Calculated properties

Q: What does GGA-PBE give for NbTaCN in Pmm2 (superlattice period 1 + 1)?
A: The mean separation ⟨d⟩ between tantalum and its 6 closest neighbors is 2.251 angstrom.

Task: estimate the r²SCAN result for Ti2SrBaO6 in P4/mmm (superlattice period 2 + 2).
Answer: volume 12 Å³/atom

Task: estimate the GGA-PBE result for Zn2CdMgS4 in P3m1 (superlattice period 2 + 2).
Answer: directional harmonic mean hole mass ⟨1/m_h*⟩⁻¹ 0.595 m_e

Task: estimate the DFT-LDA result for a 2D sheet of ZrS2 (two monolayers in the same orientation, sulfur above zirconium).
Answer: E_vac − E_VBM 6.5 eV

Q: What does r2SCAN+rVV10 give for SnZrSe2S2 in Cm (superlattice period 1 + 1)?
A: The N(E) within ~0.4 eV of E_F is 0.116 states/eV per atom.

Task: estimate the DFT-LDA result for a 2D sheet of SbNbC2 (two monolayers stacked with a 180° twist, antimony above carbon).
Answer: bilayer E_bind per unit area 0.108 J/m2

Q: What does PBE+D3(BJ) give for WSTe in P63mc?
A: The static dielectric constant κ is 16.

Q: What does GGA-PBE give for MoVSSeTe2 in P3m1 (superlattice period 1 + 1)?
A: The N(E) within ~0.4 eV of E_F is 0.303 states/eV per atom, the spin polarization near E_F is -27.87 % and the maximum atom-resolved spin moment is 1.042 μB.

Task: estimate the GGA-PBE result for CuLiAg2Ti4 in P4mm (superlattice period 1 + 1).
Answer: volume 17 Å³/atom

Q: What does r²SCAN give for BiLi2SbS4 in P4/mmm (superlattice period 1 + 1)?
A: The calculated density is 4.740 g/cc, the average nearest-neighbor distance is 2.675 angstrom, the a is 5.564 angstrom, the lattice parameter c is 5.351 angstrom, the mean separation ⟨d⟩ between bismuth and its 6 closest neighbors is 2.746 angstrom and the mean separation ⟨d⟩ between antimony and its 6 closest neighbors is 2.746 angstrom.

Task: estimate the r²SCAN result for a sheet of WS2 (two layers, turned 180°, S over S).
Answer: calculated minimum direct band gap 2.058 eV

Q: What does HSE06@PBE give for a 2D sheet of MoSe2?
A: The E_vac − E_VBM is 5.4 eV.

Q: What does r²SCAN give for Sn2Cu2AuAg in I4mm (superlattice period 1 + 1)?
A: The volume is 18 Å³/atom.

Q: What does MACE-MPA-0 (machine-learned potential) give for Y2TaNbO8 in P2 (1 + 1 superlattice)?
A: The Debye temperature derived from elastic moduli is 445.4 K.

Q: What does PBE+D3(BJ) give for a sheet of BiSbTe3 (two layers, turned 180°, Te over Te)?
A: The bilayer E_bind per unit area is 0.231 J/m2.

Task: estimate the GGA-PBEsol result for ordered ZnSe0.5S0.5 in P3m1 (superlattice period 4 + 4).
Answer: electron band mass 0.13 m_e

Q: What does GGA-PBEsol give for Ag4ThLa in P6/mmm (superlattice period 1 + 1)?
A: The E_f is -0.2 eV per atom.

Q: What does r2SCAN+rVV10 give for a 2D sheet of CoO2 (two monolayers in the same orientation, oxygen above cobalt)?
A: The calculated electronic band gap is 0.0 eV.

Task: estimate the r²SCAN result for K2SnGeSb2 in P3m1 (1 + 1 superlattice).
Answer: directional harmonic mean hole mass ⟨1/m_h*⟩⁻¹ 0.299 m_e, G_VRH 16.19 GPa, Young's modulus (Voigt–Reuss–Hill average) 40.16 GPa, isotropic Poisson ratio (VRH) 0.240, longitudinal wave velocity of the polycrystalline aggregate 3.394 km s⁻¹ and transverse wave speed c_T in a polycrystalline solid 1.984 km s⁻¹

Task: estimate the r²SCAN result for Sn2Pb2TeSSe2 in P4/mmm (superlattice period 1 + 1).
Answer: calculated density 6.923 g/cc, average nearest-neighbor distance 2.995 angstrom, a 4.348 angstrom, lattice parameter c 12.30 angstrom, mean separation ⟨d⟩ between sulfur and its 6 closest neighbors 3.019 angstrom and mean separation ⟨d⟩ between tellurium and its 6 closest neighbors 3.130 angstrom

Task: estimate the GGA-PBEsol result for RuFeBi2O6 in R3 (superlattice period 1 + 1).
Answer: volume 12 Å³/atom

Task: estimate the GGA-PBEsol result for antiperovskite CdCNi3.
Answer: E_f 0.0 eV per atom

Q: What does GGA-PBEsol give for Hg2SiGeN4 in P3m1 (1 + 1 superlattice) (remark: doubtful)?
A: The average distance from Ge to the nearest atom is 1.751 angstrom.

Q: What does GGA-PBEsol give for ordered Mo0.5W0.5N in P3m1 (superlattice period 2 + 2)?
A: The calculated density is 12.91 g/cc, the average nearest-neighbor distance is 2.145 angstrom, the a is 2.833 angstrom, the lattice parameter c is 11.40 angstrom, the mean separation ⟨d⟩ between molybdenum and its 6 closest neighbors is 2.171 angstrom and the mean separation ⟨d⟩ between tungsten and its 6 closest neighbors is 2.168 angstrom.

Task: estimate the GGA-PBEsol result for Co3SiGe in P3m1 (superlattice period 2 + 2).
Answer: volume 12 Å³/atom

Task: estimate the HSE result for AlGaAsP in Pc (superlattice period 2 + 2).
Answer: calculated electronic band gap 2.0 eV

Q: What does GGA-PBEsol give for Ga2InAlSb4 in Pm (superlattice period 3 + 3)?
A: The calculated density is 5.287 g/cc, the average nearest-neighbor distance is 2.670 angstrom, the a is 7.238 angstrom, the unit cell dimension b is 13.18 angstrom, the lattice parameter c is 7.589 angstrom and the cell angle beta (conventional cell) is 90.00 degrees.

Task: estimate the MACE-MPA-0 (machine-learned potential) result for PbHg2GeO6 in R-3 (superlattice period 1 + 1).
Answer: G_VRH 57.60 GPa, Young's modulus (Voigt–Reuss–Hill average) 152.2 GPa, highest Γ-point phonon frequency of the simulation cell 578.2 1/cm, isotropic Poisson ratio (VRH) 0.322, longitudinal wave velocity of the polycrystalline aggregate 4.690 km s⁻¹ and transverse wave speed c_T in a polycrystalline solid 2.405 km s⁻¹

Task: estimate the HSE result for a 2D sheet of Cd2PCl.
Answer: calculated minimum direct band gap 0.690 eV

Q: What does WC give for Co2CaSrO4 in P4/mmm (superlattice period 1 + 1)?
A: The N(E) within ~0.4 eV of E_F is 0.652 states/eV per atom, the spin polarization near E_F is -73.83 % and the maximum atom-resolved spin moment is 1.752 μB.

Q: What does r²SCAN give for Hf2PtAl in Pmmm?
A: The volume is 18 Å³/atom.

Q: What does GGA-PBEsol give for rock-salt NaCl in Fm-3m?
A: The one-third of the trace of the high-frequency dielectric tensor is 2.566, the n_avg (long-wavelength limit, mean over directions) is 1.602 and the birefringence (n_e − n_o) is 0.000.
When it is measured, the electronic permittivity is 2.328 and the refractive index is 1.544 (halite, cubic, at 589 nm).